Simulation summary

TaO2 (Fm-3m) by r2SCAN → highest magnetic moment on any atom 0.50 μ_B, net magnetization 0.38 T, spin polarization ratio at the Fermi energy (absolute value) 100 %, min(E_non-FM) − EFM 11 meV per magnetic atom
rhombohedral ScMg₃TiSb₄ (R3m) by r2SCAN+rVV10 (remark: the magnetic order is undecided) → highest magnetic moment on any atom 1.10 μ_B, net magnetization 0.06 T, spin polarization ratio at the Fermi energy (absolute value) 55 %
Na3Mn2P3 (P21/c) by r2SCAN → highest magnetic moment on any atom 3.74 μ_B, net magnetization 0.00 T, min(E_non-FM) − EFM -550 meV per magnetic atom
Sc2RhO5 (Cmcm) by r2SCAN → highest magnetic moment on any atom 0.38 μ_B, net magnetization 0.00 T, min(E_non-FM) − EFM -4 meV per magnetic atom
MnGa2 (P4/mmm) by r2SCAN → highest magnetic moment on any atom 3.45 μ_B, net magnetization 0.00 T, spin polarization ratio at the Fermi energy (absolute value) 0.00 %, min(E_non-FM) − EFM -5.7 meV per magnetic atom
β-Fe₄Se₅ by r2SCAN+rVV10 → highest magnetic moment on any atom 3.17 μ_B, net magnetization 0.00 T
trigonal CrGe₃ (P3̄m1) by r2SCAN → highest magnetic moment on any atom 2.91 μ_B, net magnetization 0.00 T, spin polarization ratio at the Fermi energy (absolute value) 0.00 %
trigonal Cr₉Si₇ (P312) by r2SCAN → highest magnetic moment on any atom 2.78 μ_B, net magnetization 0.00 T, spin polarization ratio at the Fermi energy (absolute value) 0.00 %, min(E_non-FM) − EFM -107 meV per magnetic atom
tetragonal MgTi₂O₄ (I4₁/a) by r2SCAN+U → highest magnetic moment on any atom 0.66 μ_B, net magnetization 0.00 T, min(E_non-FM) − EFM -10 meV per magnetic atom
tetragonal CoNi₆Ga (P4/mmm) by r2SCAN → highest magnetic moment on any atom 2.20 μ_B, net magnetization 0.74 T, spin polarization ratio at the Fermi energy (absolute value) 77 %, min(E_non-FM) − EFM 24 meV per magnetic atom
MnNi6Ge (Fm-3m) by r2SCAN → highest magnetic moment on any atom 3.55 μ_B, net magnetization 0.84 T, spin polarization ratio at the Fermi energy (absolute value) 24 %, min(E_non-FM) − EFM 31 meV per magnetic atom
tetragonal ZrFe₄Be₈ (I4/mmm) by r2SCAN → highest magnetic moment on any atom 2.30 μ_B, net magnetization 0.71 T, spin polarization ratio at the Fermi energy (absolute value) 6 %, min(E_non-FM) − EFM 28.8 meV per magnetic atom